Simulation summary

We ran r2SCAN meta-GGA on NaCaTeI in R3m and found that its energy of formation is -1.69 eV/atom.

When TaNb2C2 in Immm is calculated with SOGGA, the volume is 12.7 Å³/atom.

We ran DFT (PBEsol) on Y2AuZnSi2 in P-6m2 and found that its lowest optical phonon at the zone centre (negative if imaginary) is 71.17 cm⁻¹.

When KRb3I4Br2Cl2 in P1 is calculated with MGGAC (remark: doubtful), the hole mass (harmonic mean over directions) is 2.420 m_e.

We ran DFT (PBEsol) on Y2AgF8 in C2/m (remark: without LO-TO splitting) and found that its top optical phonon is 480 cm-1.

We ran PBEsol+DMFT on PtCoSi2 in P21 and found that its largest lasting moment of a d shell in the paramagnet is 0.099 μB, its largest instantaneous moment of a d shell is 1.325 μB and its mass enhancement of the quasiparticles is 1.169.

We ran r2SCAN+D3(BJ) on Nb3ZrS5Te3 in P3m1 (remark: without LO-TO splitting) and found that its top optical phonon is 371 cm-1.

We ran DFT (PBEsol) on hexagonal LiO in P63/mmc (+2% biaxial strain in the (11-20) plane) and found that its lowest optical phonon at the zone centre (negative if imaginary) is 110.2 cm⁻¹, its mean electronic relative permittivity is 3.125 and its long-wavelength refractive index (mean over directions) is 1.768.

When LaLuY2O6 in Pm is calculated with r2SCAN+D3(BJ), the mean electron mass is 1.20 m_e.

When CoSn2 in I4/mcm (-1.5% uniaxial strain along [110]) is calculated with HSE06 hybrid DFT, the lowest optical phonon at the zone centre (negative if imaginary) is 101.0 cm⁻¹.

We ran SG4 on CsRbLi2Se2 in P4mm and found that its elastic constant C13 is 12.69 GPa, its elastic constant C33 is 25.87 GPa, its elastic constant C44 is 10.00 GPa, its Poisson's ratio (Hill average) is 0.234, its longitudinal speed of sound in a polycrystal is 3.037 km/s and its transverse speed of sound in a polycrystal is 1.790 km/s.

We ran DD-RSH-CAM on AuSiAs in R3m and found that its calculated band gap is 1.23 eV.

We ran DFT-LDA on Sr2AsCl in R-3m (+1% biaxial strain in the (0001) plane) (remark: doubtful) and found that its static permittivity is 14.7.

When ordered Ta0.2Nb0.8 in R-3m is calculated with HSE06 hybrid DFT, the volume is 17.9 Å³/atom.

We ran HSE06 hybrid DFT on Ti3ZnAl2 in P4/mmm and found that its elastic constant C33 is 191.5 GPa, its elastic constant C44 is 113.4 GPa, its Poisson's ratio (Hill average) is 0.219, its longitudinal speed of sound in a polycrystal is 7.020 km/s, its transverse speed of sound in a polycrystal is 4.212 km/s and its elastic Debye temperature is 552.4 K.

When CsSrInBr6 in P312 is calculated with DFT (PBEsol), the mean electronic relative permittivity is 2.901, the long-wavelength refractive index (mean over directions) is 1.703 and the birefringence (extraordinary less ordinary index) is -0.091.

We ran DFT (PBEsol) on CaPdRuSiGe in C2221 and found that its density of states within about 0.4 eV of the Fermi level is 0.407 states/eV per atom, its shear modulus (Hill average) is 68.45 GPa, its Young's modulus (Hill average) is 172.7 GPa, its highest zone-centre vibration of the computed cell is 370.4 cm⁻¹, its energy of mixing from CaPdRuGe2 and CaPdRuSi2 in the I-4m2 structure is -4.295 meV/atom and its Poisson's ratio (Hill average) is 0.262.

We ran HISS on Sc2SnS4 in C2/m and found that its calculated band gap is 1.09 eV.

We ran optPBE-vdW on HgTe in P42/mnm (+0.5% biaxial strain in the (001) plane) and found that its energy relative to the unstrained cell is 0.233 meV/atom and its mean in-plane stress, positive in tension is 0.197 GPa.

We ran HSE06+D3(BJ) on TiSSe in P63mc (remark: without LO-TO splitting) and found that its top optical phonon is 402 cm-1.

We ran r2SCAN+D3(BJ)-ATM on Be2CdZnTe4 in P3m1 and found that its calculated smallest direct gap is 1.915 eV.

When CaSc2Ni3 in P4/mmm is calculated with r2SCAN+rVV10, the energy of formation is -0.30 eV/atom.

When TiNiRu5 in P4/mmm is calculated with HSE12, the calculated band gap is 0.00 eV.

When Ta3Mn3Ir3Al2Tl in Imm2 (-2.25% biaxial strain in the (001) plane, other dimensions held) is calculated with r2SCAN meta-GGA (remark: without LO-TO splitting), the top optical phonon is 355 cm-1.

When Ga2BAlN3As in Pm is calculated with r2SCAN meta-GGA, the volume is 11.9 Å³/atom.

When Ba4SbAs3O14 in C2/m is calculated with DFT (PBEsol) (remark: doubtful: the cell and its end members may not have kept one structure), the energy of mixing from Ba2Sb2O7 and Ba2As2O7 in the Imma structure is -13.19 meV/atom.

When CaNi3Al2 in P6/mmm (at 4 GPa) is calculated with DFT (PBEsol), the volume is 14.3 Å³/atom.

We ran SevenNet-0+D3(BJ) (machine-learned potential) on Rb2AsOF5 in I4mm and found that its volume is 17.6 Å³/atom.

We ran HISS+SOC on In2Ga2PAs3 in P3m1 and found that its volume is 24.5 Å³/atom.

When CuSiSbS in R3m is calculated with DFT-LDA (remark: doubtful: the gap is so narrow that the bands may be crossed or inverted), the calculated band gap is 0.14 eV.

We ran HSE06 hybrid DFT on ordered Sc0.5Ga0.5N in Cm and found that its energy of formation is -1.12 eV/atom.

When ordered Cd0.25Zn0.75S in P3m1 is calculated with DFT (PBEsol), the volume is 20.5 Å³/atom.